Simulation summary

| Crystal | Space group | System | Theory | Remark | Result |
|---|---|---|---|---|---|
| clean (110) surface of GaSb | - | etch step (*Cl)(*SbH)GaCl2 → the surface without it + GaCl3(g) (GaCl3 leaving; once the site has reacted with 3 HCl), surface area of 1.58 nm² per cell | HSE06-D3(BJ)//r2SCAN+rVV10 | not checked against measurements; no saddle was found | activation barrier 1.66 eV |
| α-Al2O3 | R-3c | Co on Al's site, net spin 2 μB at charge 0 and 3 μB at charge -1, in a metastable form at charge 0 | HISS | a lower electronic state was found | mass-weighted displacement ΔQ between charge states 0 and -1 1.67 amu^½ Å; largest shift in atomic position between the relaxed 0 and -1 charge states 0.16 Å |
| amorphous mixed oxide of indium, gallium and zinc in the atomic proportions 2:2:1 | - | O atom (neighbours Ga at 1.87 Å (which has 4 O), Zn at 2.03 Å (4 O), In at 2.26 Å (6 O), In at 2.61 Å (6 O)), quenched structure 8, no defects, broadening of 1 eV, energy axis shifted so the ZnO peak matches experiment | r2SCAN with half a core hole | not checked against measurements; a learned potential made the glass | O K-edge XANES peak height (absolute cross section, peak 1 of 2) 1.08 Mb; σ_abs at O K-edge peak 2 of 2 1.14 Mb |
| homogeneous gas-phase protolytic reaction between SiH₂FI and HF producing SiH₂F₂ and HI | - | - | transition-state theory with Eckart tunneling on PW6B95-D3(BJ)//ωB97X-D3(BJ) | the same calculation in ωB97M-V missed its lab check on rates | log10 k_HPL at 100 °C (k in cm³/molecule/s) -24.8; log10 k_HPL at 200 °C (k in cm³/molecule/s) -22.3; log10 k_HPL at 300 °C (k in cm³/molecule/s) -20.6; log10 k_HPL at 400 °C (k in cm³/molecule/s) -19.4 |
| RuCl₄* → RuCl₃* + Cl* over RuSi(110) in the CsCl structure type, Ru/Si-terminated, carrying 7.2 CH₃/nm² | - | in-plane cell area 0.97 nm² | r2SCAN+rVV10//rev-vdW-DF2 | the same calculation in rev-vdW-DF2 missed its lab check on clean surfaces' barriers; the saddle has no imaginary mode on a rigid slab; the surface itself rearranges; the layer rearranges into a higher form than its reference, and a lower one may exist; may be bound too weakly, as this method favours another spin | TS energy vs. gas-phase reactant -1.45 eV; ΔEa,app (covered − clean), with gas-phase reference states 2.81 eV |
| m-zirconia | - | complex formed by Sc on the Zr site and N on the O site, charge +1, spin 1/2, on the O site with 3 Zr at a mean 2.09 Å, about C1 symmetry, nucleus: Zr with 6 O at 2.06 to 2.27 Å and 1 N at 2.25 Å, 2.25 Å from the atom with the most spin | r2SCAN on HSE06 geometries | - | ⁹¹Zr quadrupole coupling constant CQ 20.5 MHz; atomic spin population (Voronoi partitioning) -0.006 electrons |
| amorphous InZnO_x (In/Zn = 5/1) | - | In atom (neighbours O at 2.04, 2.11, 2.15, 2.19 and 2.55 Å; nearest metal In at 3.21 Å; 2.26 Å from the defect) at an O vacancy with one H 2.6 Å away (charge 0; as H on metal; the missing O was bonded to 3 In; the metals nearest to the vacant site are In at 2.0 Å, In at 2.1 Å, In at 2.3 Å, Zn at 3.3 Å and Zn at 3.3 Å) | LAK on r2SCAN geometries | not checked against measurements; a learned potential made the glass; it may ionize in a larger cell; the isotropic part lacks core polarization; this form is never the stable one in HSE06 | A_iso(¹¹⁵In) 312 MHz; smallest-magnitude principal value of the ¹¹⁵In hyperfine tensor 300 MHz; principal value of A(¹¹⁵In) with the second-largest magnitude 302 MHz; ¹¹⁵In A-tensor principal value (largest by absolute value) 334 MHz |
| β-Si₃N₄(0001) with NH₂ and NH coverages of 6.0 and 6.0 nm⁻² | - | band of the scissor of NH2 bonded to Si (the lower in wavenumber of 2 such; 2 modes per cell) at the reacting site after the step Ru(chd)(CO)3 → Ru(chd)(CO)2* + CO (chd = 1,3-cyclohexadiene), in-plane cell area of 1.5 nm² | r2SCAN+rVV10 | not checked against measurements; the product may have lower forms | surface-normal component of the infrared intensity per cell 27 km/mol |
| single Mn atom adsorbed at an A-type, square-microfaceted step of Ru(0001) | - | - | PBEsol | - | shortest distance to an Ru atom at the bottom of the step 2.47 Å; Bader partial charge at the base of the step 0.50 e; Hirshfeld spin moment, absolute value, at the step's foot 3.63 Bohr magnetons |
| α-cristobalite SiO2(101) with 4.9 single silanols per nm² | - | band of the antisymmetric C-H stretch of CH2 bonded to two C (one mode per cell) at the reacting site after the step Ru(chd)(CO)3 → Ru(chd)(CO)2* + CO (chd = 1,3-cyclohexadiene), 1.6 nm² cell | r2SCAN+rVV10 | such values missed their lab check in r2SCAN+rVV10; the product may have lower forms | harmonic frequency 3064 cm-1; Morse-corrected vibrational frequency 2930 cm-1; harmonic band position after H → D exchange 2266 cm-1 |
| thermal ALD of HfSi on Si-terminated HfSi(210) (axes b < c < a) from Hf(N(CH3)2)3Cp, then Si2Cl6, then H2 | - | doses: 10 Pa for 2 s then 100 Pa for 10 s then 100 Pa for 10 s, with 5 s purges | a mean-field microkinetic model on optB88-vdW//rev-vdW-DF2 (worse than guessing on published processes) | this model missed its lab check; the model has no sink for the precursor's carbon, so any that stays limits growth; some by-products' volatility is assumed; no growth of HfSi, with solid HfN favoured; that may be false, as this functional puts deposition too far uphill | net growth per cycle (GPC) of Hf at 300 °C 0.00 atoms/nm²; net growth per cycle (GPC) of Si at 300 °C 0.00 atoms/nm² |
| Bi/Sc co-doped CaTiO₃ perovskite (1 Bi replacing Ca and 1 Sc replacing Ti per 8 f.u.) | - | one special quasirandom structure, stress-free, space group P1, pseudo-cubic axes ordered a ≤ b ≤ c | PBEsol | not checked against measurements; the perovskite cell's tilts and polarity may come from its cation order; functionals disagree on how polar it is; includes local shifts around the defects | average Ti polar off-centering along a 0.042 Å; average polar displacement of Ti along b 0.020 Å; mean polar displacement Δ_Ti along c 0.063 Å |